Calculated properties

Cu2O(100) with 5.6 bridging OH/nm² standing in for copper's native oxide, carrying the product of the reaction O-H* + MoO2Br2 → O-MoO2Br* + HBr, reaction MoO2Br* + H2 → MoHOBr(OH)*, 10 Pa gas pressure, 1.43 nm² cell | transition-state theory on HSE06-D3(BJ)//r²SCAN+rVV10 (remark: not checked against measurements; a lower path may exist; its electronic state is in doubt; the path was followed in a higher electronic state; with estimated vibrations) | log10 of the rate constant from the adsorbed state in s⁻¹ at 250 °C: -4.1
clean TiN(100) surface, reaction [CH3O3S]* + MoCl5 → Cl* + [CH3O3S]MoCl4* at a full inhibitor layer of methanesulfonic acid (bound by MeSO3H → CH3SO3* + ½ H2; 5.6 per nm²), less one molecule per cell,, 10 Pa gas pressure, 1.78 nm² cell | transition-state theory on rev-vdW-DF2//r²SCAN+rVV10 (remark: not checked against measurements; each molecule is taken to wait as the bound ion; from a constrained structure, not a true saddle; the adsorbed precursor is ionized, so this holds only at about one per cell; with estimated vibrations) | log10 of the rate constant from the adsorbed state in s⁻¹ at 400 °C: -19.3
amorphous HfO2 with 6.7 OH per nm², reaction O-H* + LaCp3 → O-La(C5H5)2* + CpH (LaCp3 = tris(cyclopentadienyl)lanthanum) at a full inhibitor layer of aniline (bound by aniline + OH* → C6H6N* + H2O; 4.2 per nm²), 1.19 nm² cell, gas at 10 Pa | transition-state theory on rev-vdW-DF2//r²SCAN+rVV10 (remark: not checked against measurements; a surface atom is drawn up, over an unknown barrier; an unconfirmed saddle; one patch of a glass that a learned potential made; with estimated vibrations) | log10 of the rate constant from the adsorbed state in s⁻¹ at 250 °C: -12.8
a-Si3N4 with an areal density of 4.3 per nm² for NH2 and 4.3 per nm² for NH, reaction N-H* + HfCl4 → N-HfCl3* + HCl at a full inhibitor layer of octylphosphonic acid (bound by OctPO3H2 + NH2* → PC8H18O3* + NH3; 4.3 per nm²), less one molecule per cell,, 10 Pa gas pressure, 1.16 nm² cell | transition-state theory on optB88-vdW//r²SCAN+rVV10 (remark: not checked against measurements; its edge-sharing tetrahedra may be unusually reactive; one patch of a glass that a learned potential made; the reference layer relaxed to a lower form; the slab has a lower form; with estimated vibrations) | log10 of the rate constant from the adsorbed state in s⁻¹ at 250 °C: -5.3
wurtzite CoO(0001) with 5.7 bridging OH per nm² (a model of cobalt's native oxide), reaction Mo(PhEt)2 → C16H19Mo* + H* (by C-H scission; Mo(PhEt)2 = bis(ethylbenzene)molybdenum), 1.40 nm² cell, gas at 10 Pa | transition-state theory on rev-vdW-DF2//r²SCAN+rVV10 (remark: this method missed its lab check on sticking probabilities; a lower path may exist; a spin crossing wasn't calculated; a structure isn't fully relaxed; this method nearly closes the oxide's gap; with estimated vibrations) | log10 of the rate constant from the adsorbed state in s⁻¹ at 250 °C: -1.2
bare W(110), reaction HfCl4 → HfCl3* + Cl* at a full inhibitor layer of pinacolborane (bound by HBpin → BC6H12O2* + ½ H2; 2.7 per nm²), less one molecule per cell,, 1.48 nm² cell, gas at 10 Pa | transition-state theory on rev-vdW-DF2//r²SCAN+rVV10 (remark: not checked against measurements; the inhibitors move aside, over an unknown barrier; with estimated vibrations) | log10 of the rate constant from the adsorbed state in s⁻¹ at 250 °C: 10.8
bare (111) face of copper, reaction Ru(tmm)(CO)3 → Ru(tmm)(CO)2* + CO* (Ru(tmm)(CO)3 = tricarbonyl(trimethylenemethane)ruthenium) at a full inhibitor layer of 1-hexyne (bound by BuCCH → C6H9* + ½ H2; 6.1 per nm²), 10 Pa gas pressure, 1.48 nm² cell | transition-state theory on rev-vdW-DF2//r²SCAN+rVV10 (remark: not checked against measurements; a surface atom is drawn up, over an unknown barrier; from a constrained structure, not a true saddle; its electronic state is in doubt; with estimated vibrations) | log10 of the rate constant from the adsorbed state in s⁻¹ at 250 °C: -19.5 | base-10 logarithm of the reactive sticking coefficient, 250 °C: -35.9
amorphous SiO2 with 4.1 OH/nm², reaction O-[C3H9Si]* + Y(MeCp)3 → O-Y(MeCp)2* + [C3H9Si]MeCp (Y(MeCp)3 = tris(methylcyclopentadienyl)yttrium) at a full inhibitor layer of (dimethylamino)trimethylsilane (bound by SiMe3(NMe2) + H* → SiC3H9* + C2H7N; 2.8 per nm²), 10 Pa gas pressure, 1.45 nm² cell | transition-state theory on HSE06-D3(BJ)//r²SCAN+rVV10 (remark: not checked against measurements; a higher saddle may lie on the way; one patch of a glass that a learned potential made; the slab has a lower form; with estimated vibrations) | log10 of the rate constant from the adsorbed state in s⁻¹ at 250 °C: -24.8